DFT results

We ran LDA + Kubo-Greenwood on PBEsol geometries on randomly placed Pd atoms on Al sites in Al3Sc (scandium trialuminide) in #221 (16% of Al sites, equivalent to 12.0 per 100 total lattice sites, no thermal vibrations, isotropic average) and found that its residual electrical resistivity is 93.9 micro-ohm cm and its specific residual resistivity of the defects ρ_0/c is 7.8 μΩ cm per % of sites.

When Ru24Ta36C40 in amorphous form (simulated melt quench, clamped nuclei) is calculated with LDA + Kubo-Greenwood on PBEsol geometries (remark: the same calculation in r2SCAN missed its lab check on glasses; some light atoms bonded to each other; one sample is partly crystalline; a learned potential made the glass), the ρ_0 is 200 micro-ohm cm.

When randomly placed Ge atoms on Al sites in RuAl (ruthenium monoaluminide) in #221 (24% of Al sites, equivalent to 11.8 per 100 total lattice sites, no thermal vibrations, isotropic average) is calculated with LDA + Kubo-Greenwood on PBEsol geometries, the residual electrical resistivity is 4.0 micro-ohm cm and the specific residual resistivity of the defects ρ_0/c is 0.34 μΩ cm per % of sites.

We ran r2SCAN + Kubo-Greenwood on PBEsol geometries on Ni36Al54O10 in amorphous form (simulated melt quench, clamped nuclei) (remark: this method missed its lab check on glasses; its elements have begun to separate, so it may depend on the cell's size; a learned potential made the glass) and found that its ρ_0 is 172 micro-ohm cm.

When randomly placed interstitial O atoms in ZrSi2 (zirconium disilicide) in #63 (c = 5.9/100 per lattice site, no phonons, direction-averaged) is calculated with r2SCAN + Kubo-Greenwood on PBEsol geometries (remark: not checked against measurements), the residual electrical resistivity is 102 micro-ohm cm and the specific residual resistivity of the defects ρ_0/c is 17 μΩ cm per % of sites.

We ran PBEsol + Kubo-Greenwood on W48Si12C40 in amorphous form (simulated melt quench, clamped nuclei) (remark: the same calculation in r2SCAN missed its lab check on glasses; some light atoms bonded to each other; a learned potential made the glass) and found that its ρ_0 is 177 micro-ohm cm.

When randomly placed Ni atoms on Cu sites in CuAl2 (copper dialuminide) in #140 (74% of Cu sites, equivalent to 24.8 per 100 total lattice sites, no thermal vibrations, isotropic average) is calculated with PBEsol + Kubo-Greenwood (remark: the extrapolation to zero broadening is over 20% unsure; may be somewhat high, as the method gives the perfect crystal a resistivity too), the residual electrical resistivity is 4.6 micro-ohm cm and the specific residual resistivity of the defects ρ_0/c is 0.19 μΩ cm per % of sites.

We ran LDA + Kubo-Greenwood on PBEsol geometries on randomly placed Cu atoms on Al sites in Al (aluminium) in #225 (c = 5.8/100 per lattice site, no phonons, direction-averaged) and found that its residual electrical resistivity is 3.4 micro-ohm cm and its specific residual resistivity of the defects ρ_0/c is 0.59 μΩ cm per % of sites.

We ran PBEsol + Kubo-Greenwood on randomly placed Sn atoms on Ta sites in Ta in Im-3m (3.0 per 100 lattice sites, atoms at rest, averaged over directions) and found that its residual electrical resistivity is 19.9 micro-ohm cm and its specific residual resistivity of the defects ρ_0/c is 6.6 μΩ cm per % of sites.

We ran r2SCAN + Kubo-Greenwood on PBEsol geometries on randomly placed Mg atoms on W sites in W (wolfram) in #229 (c = 12.0/100 per lattice site, no phonons, direction-averaged) (remark: spin-orbit coupling, which is left out, would probably raise it) and found that its residual electrical resistivity is 78.5 micro-ohm cm and its specific residual resistivity of the defects ρ_0/c is 6.5 μΩ cm per % of sites.

When Ru24W36C40 in amorphous form (simulated melt quench, clamped nuclei) is calculated with LDA + Kubo-Greenwood on PBEsol geometries (remark: the same calculation in r2SCAN missed its lab check on glasses; some light atoms bonded to each other; not fully relaxed; a learned potential made the glass), the ρ_0 is 169 micro-ohm cm.

We ran PBEsol + Kubo-Greenwood on randomly placed Hf atoms on Ir sites in Ir (iridium) in #225 (c = 2.9/100 per lattice site, no phonons, direction-averaged) (remark: spin-orbit coupling, which is left out, would probably raise it) and found that its residual electrical resistivity is 9.1 micro-ohm cm and its specific residual resistivity of the defects ρ_0/c is 3.2 μΩ cm per % of sites.

When randomly placed Rh atoms on Ti sites in TiSi2 (titanium disilicide) in #70 (36% of Ti sites, equivalent to 11.9 per 100 total lattice sites, no thermal vibrations, isotropic average) is calculated with LDA + Kubo-Greenwood on PBEsol geometries, the residual electrical resistivity is 257 micro-ohm cm and the specific residual resistivity of the defects ρ_0/c is 22 μΩ cm per % of sites.

When randomly placed La atoms on Al sites in LaAl2 in #227 (9% of Al sites, equivalent to 5.9 per 100 total lattice sites, no thermal vibrations, isotropic average) is calculated with r2SCAN + Kubo-Greenwood on PBEsol geometries (remark: from only two cells), the residual electrical resistivity is 144 micro-ohm cm and the specific residual resistivity of the defects ρ_0/c is 24 μΩ cm per % of sites.

When Ru54W36C10 in amorphous form (simulated melt quench, clamped nuclei) is calculated with PBEsol + Kubo-Greenwood (remark: the same calculation in r2SCAN missed its lab check on glasses; a learned potential made the glass), the ρ_0 is 123 micro-ohm cm.

When randomly placed I atoms on Cu sites in Cu (copper) in #225 (c = 2.9/100 per lattice site, no phonons, direction-averaged) is calculated with PBEsol + Kubo-Greenwood, the residual electrical resistivity is 21.6 micro-ohm cm and the specific residual resistivity of the defects ρ_0/c is 7.5 μΩ cm per % of sites.

We ran PBEsol + Kubo-Greenwood on antisite disorder in Al3Cu2 in #164 (degree of long-range order η = 0.00, 1 for perfect order, 0 for a random alloy, no lattice vibrations, isotropic average) (remark: not checked against measurements; the lattice partly rebuilt itself on relaxing; a cell changed shape, which a film might not allow; not fully relaxed) and found that its residual electrical resistivity is 51.5 micro-ohm cm.

When Ru65Mo35 in amorphous form (simulated melt quench, clamped nuclei) is calculated with PBEsol + Kubo-Greenwood (remark: the same calculation in r2SCAN missed its lab check on glasses; a learned potential made the glass), the ρ_0 is 97.8 micro-ohm cm.

When randomly placed Co atoms on Si sites in CoSi2 in Fm-3m (2.9 per 100 lattice sites, or 4% of the Si sites, begun with parallel moments, atoms at rest, averaged over directions, two spin channels in parallel) is calculated with PBEsol + Kubo-Greenwood (remark: spin mixing could raise it), the residual electrical resistivity is 72.0 micro-ohm cm and the specific residual resistivity of the defects ρ_0/c is 25 μΩ cm per % of sites.

We ran LDA + Kubo-Greenwood on PBEsol geometries on randomly placed Y atoms on Si sites in YSi (yttrium monosilicide) in #63 (12% of Si sites, equivalent to 6.2 per 100 total lattice sites, no thermal vibrations, isotropic average) and found that its residual electrical resistivity is 175 micro-ohm cm and its specific residual resistivity of the defects ρ_0/c is 28 μΩ cm per % of sites.

We ran PBEsol + Kubo-Greenwood on randomly placed Ag atoms on Ni sites in NiSi (nickel monosilicide) in #62 (24% of Ni sites, equivalent to 12.0 per 100 total lattice sites, no thermal vibrations, isotropic average) and found that its residual electrical resistivity is 20.6 micro-ohm cm and its specific residual resistivity of the defects ρ_0/c is 1.7 μΩ cm per % of sites.

When randomly placed Si atoms on Al sites in IrAl in Pm-3m (6.1 per 100 lattice sites, or 12% of the Al sites, atoms at rest, averaged over directions) is calculated with LDA + Kubo-Greenwood on PBEsol geometries (remark: the extrapolation to zero broadening is over 20% unsure; unreliable and perhaps mostly an artifact, as the method gives even the perfect crystal a sizable resistivity; a cell changed shape, which a film might not allow), the residual electrical resistivity is 4.4 micro-ohm cm and the specific residual resistivity of the defects ρ_0/c is 0.72 μΩ cm per % of sites.

When randomly placed Ta atoms on Mo sites in Mo (molybdenum) in #229 (c = 25.0/100 per lattice site, no phonons, direction-averaged) is calculated with r2SCAN + Kubo-Greenwood on PBEsol geometries (remark: the extrapolation to zero broadening is over 20% unsure; spin-orbit coupling, which is left out, would probably raise it), the residual electrical resistivity is 6.6 micro-ohm cm and the specific residual resistivity of the defects ρ_0/c is 0.26 μΩ cm per % of sites.

When randomly placed Ru atoms on Ta sites in Ta2N (tantalum heminitride) in #164 (5% of Ta sites, equivalent to 3.0 per 100 total lattice sites, no thermal vibrations, isotropic average) is calculated with PBEsol + Kubo-Greenwood, the residual electrical resistivity is 56.8 micro-ohm cm and the specific residual resistivity of the defects ρ_0/c is 19 μΩ cm per % of sites.

When randomly placed Sc atoms on Al sites in AlSc2 in #194 (18% of Al sites, equivalent to 5.9 per 100 total lattice sites, no thermal vibrations, isotropic average) is calculated with LDA + Kubo-Greenwood on PBEsol geometries, the residual electrical resistivity is 166 micro-ohm cm and the specific residual resistivity of the defects ρ_0/c is 28 μΩ cm per % of sites.

We ran r2SCAN + Kubo-Greenwood on PBEsol geometries on antisite disorder in TiSi in Pnma (long-range order parameter 0.75, where 1 is ordered and 0 random, begun with parallel moments, atoms at rest, averaged over directions, two spin channels in parallel) (remark: not checked against measurements; spin mixing could raise it; may be somewhat high, as the method gives the perfect crystal a resistivity too; the host has few or slow carriers, so it may be off severalfold; the lattice partly rebuilt itself on relaxing; a cell changed shape, which a film might not allow; this functional tends to overestimate metals' moments; relaxed without spin) and found that its residual electrical resistivity is 192 micro-ohm cm.

We ran PBEsol + Kubo-Greenwood on Ru65W35 in amorphous form (simulated melt quench, clamped nuclei) (remark: the same calculation in r2SCAN missed its lab check on glasses; a learned potential made the glass) and found that its ρ_0 is 113 micro-ohm cm.

We ran LDA + Kubo-Greenwood on PBEsol geometries on randomly placed Cl atoms on Ru sites in Ru (elemental ruthenium) in #194 (c = 3.1/100 per lattice site, no phonons, direction-averaged) and found that its residual electrical resistivity is 27.3 micro-ohm cm and its specific residual resistivity of the defects ρ_0/c is 8.7 μΩ cm per % of sites.

When randomly placed Ru atoms on Hf sites in HfN in Fm-3m (2.9 per 100 lattice sites, or 6% of the Hf sites, atoms at rest, averaged over directions) is calculated with PBEsol + Kubo-Greenwood (remark: over 15% unsure, as the sampled cells differ; many defects may have changed form on relaxing), the residual electrical resistivity is 38.6 micro-ohm cm and the specific residual resistivity of the defects ρ_0/c is 13 μΩ cm per % of sites.

When Ru54W36N10 in amorphous form (simulated melt quench, clamped nuclei) is calculated with PBEsol + Kubo-Greenwood (remark: the same calculation in r2SCAN missed its lab check on glasses; not fully relaxed; a learned potential made the glass), the ρ_0 is 126 micro-ohm cm.

We ran PBEsol + Kubo-Greenwood on randomly placed Ti atoms on Al sites in Al3Ti in I4/mmm (D022 structure, 6.2 per 100 lattice sites, or 8% of the Al sites, begun with parallel moments, atoms at rest, averaged over directions, two spin channels in parallel) (remark: spin mixing could raise it; relaxed without spin) and found that its residual electrical resistivity is 139 micro-ohm cm and its specific residual resistivity of the defects ρ_0/c is 22 μΩ cm per % of sites.

We ran LDA + Kubo-Greenwood on PBEsol geometries on Rh65Ta35 in amorphous form (simulated melt quench, clamped nuclei) (remark: the same calculation in r2SCAN missed its lab check on glasses; a learned potential made the glass) and found that its ρ_0 is 164 micro-ohm cm.